Calculated properties

Task: estimate the CCSD(T) with measured sublimation enthalpies result for the reaction 2 AlH3(N(CH3)3)(g) + MoO2F2(g) → Mo(s) + 2 AlF(g) + 4/3 N(CH3)3(g) + 2 CO(g) + 6 H2(g) + 1/3 N2(g).
Answer: enthalpy change of the reaction at 298 K 2.45 eV

Q: What does ωB97M-V with measured sublimation enthalpies give for the reaction Ru(dmpd)2(g) + 28 N2O(g) → Ru(s) + 14 CO2(g) + 11 H2(g) + 28 N2(g) (dmpd: 2,4-dimethylpentadienyl) (remark: this method missed its lab check)?
A: The enthalpy change of the reaction at 298 K is -83.39 eV.